Simulation summary

We ran r2SCAN+rVV10 on C15H14AuCl2NS2 (C2/c) and found that its atomic volume is 11.2 A^3/atom.
We ran r2SCAN+rVV10 on barium iridium phosphide (Ba6IrP) (P-31m, trigonal) and found that its atomic volume is 52.7 A^3/atom.
When rubidium potassium cerium chloride (Rb2KCeCl8) (P-1, triclinic) is calculated with r2SCAN+rVV10, the atomic volume is 30.5 A^3/atom.
When intermetallic La2IrGa3 (Fmmm, orthorhombic) is calculated with r²SCAN, the atomic volume is 23.3 A^3/atom.
When C11H11AgN2O3S (P-1, triclinic) is calculated with r2SCAN+rVV10, the atomic volume is 9.7 A^3/atom.
When cesium rubidium vanadium sulfide (CsRbVS3) (C2/m, monoclinic) is calculated with r2SCAN+rVV10, the atomic volume is 31.1 A^3/atom.
We ran r²SCAN on yttrium magnesium oxide (Y3MgO) (Pm-3m, cubic) and found that its atomic volume is 22.6 A^3/atom.
We ran r2SCAN+rVV10 on cesium gold telluride (CsAuTe3) (C2/c, monoclinic) and found that its atomic volume is 37.5 A^3/atom.